crystal	symmetry	system	functional	remark	result
gas-phase ion-pair dissociation e⁻ + CF3CHFCF3 → CF3CHCF3⁺ (rearranged) + F⁻ + e⁻	-	parent molecule: 1,1,1,2,3,3,3-heptafluoropropane	CCSD(T)//ωB97X-D3(BJ)	not checked against measurements	thermochemical reaction threshold ΔE(0 K) 10.71 eV
bixbyite yttrium sesquioxide	-	nearest-neighbor Ca_Y–Hf_Y pair, q = +1, S = 1/2, 6-fold and 6-fold coordinated Y sites with mean O–Y distances of 2.28 and 2.28 Å, approximate C1 symmetry	DD-PBE0 on HSE06 geometries	-	sum of Ca atomic spin populations 0.00 electrons; sum of Hf atomic spin populations 0.00 electrons; sum of O atomic spin populations 1.02 electrons; sum of Y atomic spin populations -0.02 electrons
amorphous GaZnO_x (Ga/Zn = 1/5)	-	Zn atom (bonded to 4 O; 3.51 Å from the defect) at an O vacancy holding one H (charge +1; as H on metal; the missing O was bonded to 1 Ga and 3 Zn; nearest metals Ga at 1.8 Å, Zn at 2.1 Å, Zn at 2.6 Å, Zn at 2.8 Å and Ga at 3.2 Å)	HSE06 on r2SCAN geometries	such values missed their lab check; a learned potential made the glass	⁶⁷Zn NMR quadrupolar coupling parameter C_Q 23.8 MHz
Si vacancy near the interface of HfO2/SiO2 on Si0.75Ge0.25(001) pseudomorphically strained to Si	-	1.6 Å into the Si0.75Ge0.25 from interface 4, the lower (001) face of Si0.75Ge0.25 against SiO2, at a site bonded to 4 Si, Fermi level at the VBM of Si0.75Ge0.25, against Si	HISS	one site in one model; includes a wider rearrangement of the stack; not converged with the cell's size; not checked against measurements	formation energy (q = 0) 2.90 eV
HF2⁻-induced splitting of the Ge–N bond in the oxidized germanium nitride surface model GeF3-NH2 under aqueous conditions	-	microsolvated by 3 extra waters, 1 mol/L etchant, associative route	PBE0-D3(BJ)/SMD//B3LYP-D4	this method missed its lab check; another path, with a much lower barrier, may be taken instead	activation free energy at 25 °C (largest rise from the reactants or any earlier minimum) 68.5 kJ mol⁻¹; log10 of the reaction rate per bond in 1/s from the Eyring equation at 25 °C with 1 M etchant 0.8
zincblende carborundum	-	point defect Co_Si, 3C, q = -1, S = 2, approx. D_2d	DD-PBE0 on HSE06 geometries	-	sum of C atomic spin populations 1.04 electrons; sum of Co atomic spin populations 2.69 electrons; sum of Si atomic spin populations 0.26 electrons
Ge₁ on bare wurtzite ZnO(10-10)	-	-	transition-state theory on HSE06//r2SCAN+rVV10 with r2SCAN+rVV10's prefactor	the same calculation in r2SCAN+rVV10 missed its lab check on barriers; the adatom is metastable, as it's lower once it enters or rearranges the surface; the prefactor is assumed, and may be tenfold off	single-path hopping rate in the most favourable direction at 25 °C 1.1e+08 s⁻¹; single-path hopping rate in the most favourable direction at 100 °C 7.8e+08 s⁻¹; single-path hopping rate in the most favourable direction at 250 °C 7.4e+09 s⁻¹; single-path hopping rate in the most favourable direction at 400 °C 2.6e+10 s⁻¹
reaction [Mn(C2HO4)(H2O)4]⁺(aq) ⇌ [Mn(C2O4)(H2O)4](aq) + H⁺(aq)	-	ligand, in any protonation state: oxalate	r2SCAN-D4/SMD//B3LYP-D4 with 12 explicit outer waters	the same calculation in ωB97M-V/SMD missed its lab check; the method's mean absolute error on like measurements is 2.6 log units	acid dissociation exponent at 25 °C -2.4
clean Mo(110)	-	band of the torsion of CH3 bonded to three Mo (one mode per cell) at the reacting site after the step OMe* → O* + CH3* (earlier: OMe is adsorbed alone), lateral cell size 1.1 nm²	rev-vdW-DF2	such values missed their lab check in r2SCAN+rVV10; the product may have lower forms	harmonic wavenumber 417 cm⁻¹
corundum (aluminum(III) oxide)	-	point defect Ni_i, spin state with total moment 0 μB for defect charge 0 and 1 μB for defect charge -1	DFT-HSE06	one charge is never the lowest (negative U); such energies were too low in their lab check	Franck-Condon photoionization energy for electron release from charge -1 1.75 eV; vertical PL energy, valence band hole captured by the defect at q = -1 6.37 eV
amorphous GaZnO_x (Ga/Zn = 1/1)	-	O atom (bonded to 1 Ga and 2 Zn; 2.72 Å from the defect) at interstitial H (charge -1; as H on metal; nearest metals Zn at 1.7 Å, Zn at 1.7 Å, Ga at 3.1 Å, Ga at 3.2 Å and Ga at 3.4 Å)	DFT-r2SCAN	not checked against measurements; a learned potential made the glass; usually not the lowest form at this charge; without the cell's charged background, about 0.2 eV higher per unit of positive charge; with the core hole its sign may differ	initial-state chemical shift of the O 1s binding energy from its mean in the defect-free film -0.58 eV; initial-state oxygen 1s core-electron binding energy minus that of the same atom without the defect -0.40 eV
monoclinic hafnium(IV) oxide	P21/c, no. 14	nearest-neighbor In_Hf–H_i pair, lowest-energy structure taken separately for each charge	DFT-HSE06	the pair may not be bound; not checked against measurements	E(2-/0) - E_VBM 4.36 eV; pressure dependence of the (0/-2) level above E_V, d(E_T − E_V)/dP 11 meV/GPa; pressure coefficient of the energy separation from the (0/-2) level up to the CBM -11 meV/GPa
clean Rh(111)	-	band of the symmetric C-H stretch of CH2 bonded to C and Zn (mixed with the antisymmetric C-H stretch of CH3 bonded to C; one mode per cell) at the reacting site after the step ZnEt2 → ZnEt* + Et*, lateral cell size 1.0 nm²	DFT-PBEsol	such values missed their lab check in r2SCAN+rVV10; the product may have lower forms	harmonic wavenumber 2953 cm⁻¹
w-aluminium nitride	-	nearest-neighbor Ca_Al–Zn_Al pair, charge -1, spin 1/2, about Cs symmetry, nucleus: N with 3 Al at 1.84 to 1.86 Å and 1 Zn at 1.99 Å, 3.08 Å from the atom with the most spin, mean of 2 alike	r2SCAN on HSE06 geometries	-	e²Qq/h (¹⁴N) 0.71 MHz; Voronoi spin population of the atom 0.036 electrons
gas-phase reaction AlH(CH3)2 + CH3C(O)OH → AlH(CH3C(O)O)(CH3) + CH4	-	-	PBE0-D3(BJ)//ωB97X-D3(BJ)	the same calculation in ωB97M-V missed its lab check on activation energies	enthalpy of the singlet transition state relative to the separated reactants at 298 K -92.3 kJ mol⁻¹
amorphous In-Ga oxide (In:Ga = 1:5)	-	O atom (bonded to 3 Ga at 1.85 to 1.93 Å) (the higher in coupling of 2 such), defect-free, quenched sample 8	DFT-r2SCAN	such values missed their lab check; a learned potential made the glass	¹⁷O NMR quadrupolar coupling parameter C_Q 5.98 MHz; quadrupole asymmetry parameter η 0.20
Zn vacancy near the interface of amorphous Al2O3 on ZnO(11-20)	-	2.3 angstroms inside the ZnO from interface 1	DFT-r2SCAN	one site in one model; one charge is only metastable; the defect moves or rebonds away from this site; the same calculation in HSE06 missed its lab check	thermodynamic charge transition level ε(+2/+1) referenced to the ZnO valence band maximum -0.38 eV
alpha-quartz silicon(IV) oxide	-	nearest-neighbor Ge_Si–Na_i pair, q = 0, S = 1/2, approximately C1 symmetry	PBEsol on HSE06 geometries	this charge is never the stable one	sum of Ge atomic spin populations 0.47 electrons; sum of Na atomic spin populations 0.00 electrons; sum of O atomic spin populations 0.51 electrons; sum of Si atomic spin populations 0.02 electrons
aqueous cleavage of the Zn-O bond of Zn(OH)(H2O)2-OZn(OH)(H2O)2 (a cluster model of an oxide of In, Ga, Zn or Sn, such as IGZO or ITO) by water (helped by NH3)	-	hydrolytic pathway, 1 M etchant, 3 added explicit waters	ωB97M-V/SMD//B3LYP-D4	this method missed its lab check; the metal has fewer neighbors than in many solids, so may react far more easily than its film; the metal may hold too few waters; ωB97M-V's barriers on metals are below measured ones; forms with a further bridge, which can be much lower, were left out	gas-phase electronic energy term in the Gibbs free energy barrier ΔG‡ at 25 °C 27.1 kJ mol⁻¹; continuum solvation component of the Gibbs free energy barrier at 25 °C 34.0 kJ mol⁻¹; zero-point energy contribution to the Gibbs free energy of activation at 25 °C -5.1 kJ mol⁻¹; thermal enthalpy term in the activation free energy at 25 °C -1.0 kJ mol⁻¹; −TΔS‡ at 25 °C 2.3 kJ mol⁻¹
H2 adsorbed on Al/Rh-terminated RhAl(110) precovered with 15.8 Al per nm²	-	1.01 nm² cell	rev-vdW-DF2	this method missed its lab check on clean surfaces	adsorption energy (negative values indicate binding) -0.05 eV
diamond cubic Si	Fd-3m	Au on Si's site next to Bi on Si's site, charge +1, spin 3/2, about C3v symmetry, nucleus: Au with 3 Si at 2.41 Å and 1 Bi at 2.75 Å, part of the defect and with the most spin	DFT-HSE06	transition-metal guests' couplings missed their lab check; the ground state is unsure; the orbital term is left out, and may be large	isotropic part of the ¹⁹⁷Au hyperfine tensor 15.2 MHz; dipolar part T of the ¹⁹⁷Au hyperfine coupling (A∥ = a_iso + 2T) -4.57 MHz
gaseous S(NHMe)(NEtMe)	-	name: (ethylmethylamido)(methylamido)sulfur	B2GP-PLYP-D3(BJ)//ωB97X-D3(BJ)	not checked against measurements; the ion is at best metastable	adiabatic electron affinity (anion is a weakly bound complex of fragments) -0.52 eV; vertical detachment energy of the anion (weakly bound fragments) 2.03 eV
hafnium zirconate	Pc, no. 7	nearest-neighbor C_O–Y_Zr pair, polar orthorhombic phase, Hf and Zr in alternate (001) planes, charge +2, spin 1/2, on the O site with 2 Hf and 2 Zr at a mean 2.19 Å, about C1 symmetry, nucleus: O with 1 Zr at 2.09 Å, 2 Hf at 2.11 to 2.29 Å and 1 Y at 2.35 Å, 2.77 Å from the atom with the most spin	DFT-HSE06	-	p-orbital spin population in the atom's PAW sphere 0.022 electrons
O on N's site near the interface of Al2O3 on GaN(0001)	-	1.1 Å into the GaN from interface 2, the N face, (000-1), of GaN against Al2O3, at a site bonded to 1 Al + 3 Ga	DFT-HSE06	one site in one model	total spin magnetic moment (q = +1) 0.00 μ_B; O–Ga bond length, the shortest bond of the O atom, in charge state +1 1.939 Å; net atomic charge on the O atom from IAO population analysis, charge state +1 -0.73 e